Calculated properties

Calculations on the second intermediate in the aqueous cleavage of the Si-Si bond of SiH-Si at a corner of a ten-atom cage cut from silicon and capped with H, as on a (111) face (a cluster model of silicon) by OH⁻ with N(CH3)4⁺ (3 further explicit waters, etchant at 1 mol/L, its parts already together, associative path; at this point: with the bond broken and a new group on the center) with ωB97M-V/SMD//B3LYP-D4 yield a Si-Si Wiberg bond order (bond to the leaving group) of 0.36, an IAO partial charge of the central Si of 0.59 e, a charge of the departing Si atom in the intrinsic atomic orbital basis of -0.17 e and a Wiberg bond index of the newly formed Si–O bond of 0.56.